Within r2SCAN-D4//PBE0-D3(BJ), the gas-phase reaction WOF4(NHMe2) → WOF4 + HNMe2 (remark: this method missed its lab check) is found to have a bond dissociation enthalpy (BDE) at 298 K of 114.9 kJ/mol.
the gas-phase reaction Ti(SiMe3)(NMe2)3 → Ti(NMe2)3 + SiMe3 was studied in r2SCAN-D4//PBE0-D3(BJ) (remark: not checked against measurements), where its bond dissociation enthalpy (BDE) at 298 K equals 223.9 kJ/mol.
the gas-phase reaction AlCl2(OiPr) → AlCl2 + OiPr was studied in CCSD(T)//PBE0-D3(BJ) (remark: not checked against measurements), where its bond dissociation enthalpy (BDE) at 298 K equals 485.2 kJ/mol.
Within r2SCAN-D4//PBE0-D3(BJ), the gas-phase reaction Zr(iBu)(OMe)3 → Zr(OMe)3 + iBu (remark: not checked against measurements) is found to have a bond dissociation enthalpy (BDE) at 298 K of 257.6 kJ/mol.
the gas-phase reaction GeCl2(NMe3) → GeCl2 + NMe3 was studied in CCSD(T)//PBE0-D3(BJ) (remark: not checked against measurements), where its bond dissociation enthalpy (BDE) at 298 K equals 115.3 kJ/mol.
the gas-phase reaction WF(OH)5 → WF(OH)4 + OH was studied in PBE0-D3(BJ) (remark: not checked against measurements), where its bond dissociation enthalpy (BDE) at 298 K equals 330.6 kJ/mol and its entropy change of the reaction at 298 K and 1 bar equals 155 J/(mol K).
the gas-phase reaction RuF5 → RuF4 + F was studied in CCSD(T)//PBE0-D3(BJ) (remark: not checked against measurements), where its bond dissociation enthalpy (BDE) at 298 K equals 232.3 kJ/mol.
Within CCSD(T)//PBE0-D3(BJ), the gas-phase reaction NiCl2(PMe3)2 → NiCl(PMe3)2 + Cl (remark: a ground state's spin is unsure) is found to have a bond dissociation enthalpy (BDE) at 298 K of 338.9 kJ/mol.